Computed values

| formula | space group | case | functional | remark | stored energy of the relaxed damage for a recoil energy of 42.8 eV [eV] |
|---|---|---|---|---|---|
| GaN | P63mc | recoiling N atom, wurtzite structure, bonded to 4 Ga, 192-atom cell at 0 K, kicked along [-0.79 -0.21 1 -0.34], 40° from pointing at a bonded neighbour, on a line that passes 1.2 Å from the Ga atom 1.5 Å ahead | r2SCAN molecular dynamics | not checked against measurements | 8.05 |